Crystal	Symmetry	System	Theory	Result
monoclinic Mo7 W5	No. 10	+1% biaxial strain in the (001) plane	EAM (force field)	volume 16.0 Å³ per atom
tetragonal Cr7 V1	No. 139	at 4 GPa	r²SCAN	change in volume -1.444 %
monoclinic Ce2 Cu1 Li1 O2 S2	No. 11	-	PBEsol	density 5.934 g/cm³; mean distance to the nearest neighbour 2.335 Å; lattice constant a 7.696 Å; lattice constant b 3.854 Å; lattice constant c 8.431 Å; β of the conventional cell 90.17 °
LiIrSe2	P-3m1	at 4 GPa	PET-OMat-S (machine-learned potential)	shear modulus (Hill average) 45.19 GPa; Young's modulus (Hill average) 115.5 GPa; elastic constant C11 195.4 GPa; elastic constant C12 77.46 GPa; elastic constant C13 55.32 GPa; elastic constant C33 88.17 GPa
monoclinic In1 Ni1 Y1	No. 12	-	PBEsol	density of states within about 0.2 eV of the Fermi level 0.634 states/eV per atom; energy relative to the P-62m structure 33.85 meV/atom
rhombohedral H6 Ni1 Pb1	No. 166	-	HSE06+BSE	refractive index at 589 nm with excitons 3.348
rhombohedral Co3 Ni3 W2	No. 155	+2.25% biaxial strain in the (0001) plane, other dimensions held	MACE-MPA-0 (machine-learned potential)	energy relative to the unstrained cell 22.13 meV/atom; mean in-plane stress, positive in tension 12.37 GPa
triclinic ordered Cd0.5Hg0.5Se0.25Te0.75	No. 1	-	r²SCAN	formation energy -0.39 eV per atom